Simulation summary

When the ligand transfer F* + HCl → Cl* + HF, which hands Cl to a top Si atom (originally bonded to 3 O and 1 F) on F-covered amorphous SiO2 (4.1 F atoms/nm²) (A = 1.45 nm² per surface cell) is calculated with RPBE//r2SCAN+rVV10 (remark: r2SCAN+rVV10 missed its lab check on barriers; one patch of a glass that a learned potential made), the Ea from the adsorbed state is 1.71 eV, the relative energy of the transition state, with the separated reactants as zero is 1.87 eV, the backward barrier from the adsorbed product state is 1.34 eV and the max_(i<j) (Ej − Ei) along the reaction path, including desorption is 1.87 eV.